Calculated properties

Crystal & Symmetry & Case & Theory & Remark & Result & measured \\
\hline
rock salt AsSc & - & (001)-oriented surface, slab thickness = 13.5 Å & LDA & - & density of states within about 0.2 eV of the Fermi level 0.131 states/eV per atom & - \\
NaCl-type NTh & - & - & PET-OMat-S (machine-learned potential) & - & formation energy -1.63 eV per atom & formation enthalpy = -93.5 kcal/mol, or -2.03 eV/atom (single crystal, 298 K) \\
Ca3IrPdSr2 & P-1 & - & PET-MAD-S 1.6 (machine-learned potential) & - & formation energy -0.35 eV per atom & - \\
AgSiY & Pnma & - & r²SCAN & - & density of states within about 0.4 eV of the Fermi level 0.200 states/eV per atom & - \\
I6Na2SnSr & R3 & neutral vacancy on the Sr sublattice, 40-atom cell, chemical potentials of the pure elements & AM05 & doubtful: it includes the strain energy of another functional's geometry & formation energy 5.77 eV & - \\
Fe2CuAl3 & P4/mmm & - & BEEF-vdW & - & net magnetic moment 0.00 μB per atom & - \\
MoNb2Se10Ta2 & R3m & neutral vacancy on the Se sublattice (site 8 of 10), 45-atom cell, chemical potentials of the pure elements & PET-OMat-S (machine-learned potential) & doubtful: it includes the strain energy of another functional's geometry & formation energy 2.66 eV & - \\
Cu2ZnSnS4 & I-42m & P substituting for Sn, 1 in 4 & r²SCAN & - & substitution energy 1.95 eV & - \\
CaNRh & P42/mmc & Ga on the Rh site, substituted fraction x = 1/8 & r²SCAN & - & substitution energy 0.44 eV & - \\
BeHfSi & P63/mmc & (11-20)-oriented surface, slab thickness = 7.4 Å & r²SCAN & - & mean distance to the nearest neighbour 2.340 Å; distance between the film's outermost nuclei 5.781 Å; shortest distance between two atoms 2.126 Å & - \\
FeCoNi6 & Fm-3m & - & r2SCAN+rVV10 & - & density of states within about 0.4 eV of the Fermi level 0.816 states/eV per atom; spin polarisation near the Fermi level -67.67 %; largest spin moment on one atom 3.202 μB & - \\
Al2CuSc3 & P4/mmm & - & HISS & - & density of states within about 0.2 eV of the Fermi level 0.446 states/eV per atom & - \\
HfZrN2O & I4mm & (100) surface, 8.0 Å film & GGA-PBEsol & - & electron affinity 2.50 eV & - \\
Ba3O9Ru2Zr & P63/mmc & Cl on the O site (next to 2 Ru), substituted fraction x = 1/18 & r²SCAN & - & substitution energy 1.90 eV & - \\
As2GeNi5 & Immm & - & r2SCAN+rVV10 & - & density of states within about 0.2 eV of the Fermi level 0.633 states/eV per atom & - \\
Al6Ge5 & R-3c & Ag on the Al site, substituted fraction x = 1/24 & rev-vdW-DF2 & doubtful: it includes the strain energy of another functional's geometry & substitution energy 1.02 eV & - \\
Al3LaPd4 & C2/m & - & r²SCAN & - & lattice constant a 7.417 Å; lattice constant b 4.280 Å; lattice constant c 9.262 Å; density 7.566 g/cm³; mean distance to the nearest neighbour 2.620 Å; mean distance from Pd to its 4 nearest neighbours 2.581 Å & - \\
CaCdHP & P63mc & Sc on the Ca site, substituted fraction x = 1/8 & r²SCAN & - & lattice constant a 4.219 Å; lattice constant c 9.657 Å; mean distance from the doped site to its 3 nearest neighbours 2.204 Å; change in volume per atom -2.160 % & - \\
Sc4NiCu2Ga & R-3m & - & GGA-PBEsol & - & density of states within about 0.2 eV of the Fermi level 0.716 states/eV per atom; shear modulus (Hill average) 43.45 GPa; Young's modulus (Hill average) 113.9 GPa; elastic constant C11 162.0 GPa; elastic constant C12 79.91 GPa; elastic constant C13 59.34 GPa & - \\
thortveitite-type In2O7Si2 & - & Ge on the O site (site 3 of 3), substituted fraction x = 1/28 & HSE & doubtful: the cell isn't fully relaxed & theoretical widest gap near the Fermi level 2.196 eV; theoretical gap between filled and empty levels 2.196 eV & - \\
CdHgTe2 & P3m1 & (11-20)-oriented surface, slab thickness = 6.9 Å & r²SCAN & - & electron affinity 3.78 eV & - \\
Pd8AuSn2 & C2/m & - & PET-OMAD-S (machine-learned potential) & - & formation energy -0.37 eV per atom & - \\
zinc blende CGe & - & - & GFN1-xTB (tight binding) & - & volume 12.4 Å³ per atom & - \\
Sc3GaN4 & Cmmm & neutral N vacancy (next to 1 Ga and 5 Sc), 32-atom cell, from the pure elements & GGA-PBEsol & - & formation energy 3.42 eV & - \\
Al2As4In3P & Imm2 & - & r²SCAN & - & theoretical widest gap near the Fermi level 1.075 eV; theoretical gap between filled and empty levels 1.075 eV & - \\
Br3ClCs2Hg & Immm & - & HSE & - & formation energy -1.45 eV per atom & - \\
HfNb2Si2 & P4/mbm & - & PET-OMAD-S (machine-learned potential) & - & formation energy -0.79 eV per atom & - \\
CoPt4 & I4/m & (110)-oriented surface, slab thickness = 4.3 Å & PBEsol+SOC & - & net magnetic moment 0.58 μB per atom & - \\
Ge2Ni2PdRh & P4mm & - & GGA-PBEsol & - & density of states within about 0.4 eV of the Fermi level 0.451 states/eV per atom & - \\
AgAl2CuTi2 & Amm2 & neutral vacancy on the Ag sublattice (12-fold site), 36-atom cell, chemical potentials of the pure elements & PET-OMat-S (machine-learned potential) & - & formation energy 0.94 eV & - \\
AsCuIn2Te2 & I-4m2 & (100)-oriented surface, slab thickness = 8.7 Å & GAM & - & ionization potential 4.22 eV & - \\
Ag2GeSr2 & C2/c & (010)-oriented surface, slab thickness = 11.9 Å & r²SCAN & - & mean distance to the nearest neighbour 2.917 Å; distance between the film's outermost nuclei 10.81 Å; shortest distance between two atoms 2.639 Å & - \\